Simulation summary

RhIrP (space group F-43m, cubic) / r2SCAN meta-GGA / states at the Fermi level 0.27 per eV per atom
La2ScCu (space group P4mm, tetragonal) / r2SCAN meta-GGA / states at the Fermi level 1.10 per eV per atom
La2AgAuGe2 (space group P-6m2, hexagonal) / r2SCAN meta-GGA / states at the Fermi level 0.16 per eV per atom
ScCo12B6 (space group R-3m) / r2SCAN meta-GGA / states at the Fermi level 0.68 per eV per atom
HfPd9Ga2 (space group P4/mmm, tetragonal) / r2SCAN meta-GGA / states at the Fermi level 0.56 per eV per atom
GaHfTa2N2 (space group P63/mmc, hexagonal) / r2SCAN meta-GGA / states at the Fermi level 0.40 per eV per atom
Gd4RhCd (space group F-43m) / r2SCAN meta-GGA / states at the Fermi level 0.55 per eV per atom
LaRh6Si3Sb (space group P-6m2, hexagonal) / r2SCAN meta-GGA / states at the Fermi level 0.43 per eV per atom
YPt2Sn2 (space group P4/nmm, tetragonal) / r2SCAN meta-GGA / states at the Fermi level 0.49 per eV per atom
CaYPtCu (space group F-43m, cubic) / r2SCAN meta-GGA / states at the Fermi level 0.58 per eV per atom
Y12Ni6In (space group Im-3, cubic) / r2SCAN meta-GGA / states at the Fermi level 0.89 per eV per atom
KLiRu2O8 (space group C2/m, monoclinic) / r2SCAN meta-GGA / states at the Fermi level 0.59 per eV per atom